{"compound": "HfZrSi2", "space_group": "P21/c", "system": "+3% uniaxial strain along [001]", "method": "PBEsol", "density of states within about 0.4 eV of the Fermi energy [states/eV per atom]": 0.292, "E_strained − E_unstrained [meV per atom]": 10.17, "uniaxial stress (tension positive) [GPa]": 6.291}
{"compound": "Mn3Co2NiGe6", "space_group": "Cmmm", "method": "PBEsol", "density of states within about 0.4 eV of the Fermi energy [states/eV per atom]": 0.640, "spin polarization P close to the Fermi level [%]": 17.84, "max. atomic spin moment ms [Bohr magnetons]": 1.720}
{"compound": "Pt2GeSi", "space_group": "Pmc21", "system": "+1.5% uniaxial strain along [010]", "method": "LDA", "density of states within about 0.4 eV of the Fermi energy [states/eV per atom]": 0.262, "E_strained − E_unstrained [meV per atom]": 1.654, "uniaxial stress (tension positive) [GPa]": 2.609}
{"compound": "cubic Mg2VO4", "space_group": "#227", "system": "spins alternating (001) planes", "method": "LAK", "remark": "doubtful: the average over energy may be far from the value at the Fermi level itself, and can even change the other way", "density of states within about 0.4 eV of the Fermi energy [states/eV per atom]": 0.383}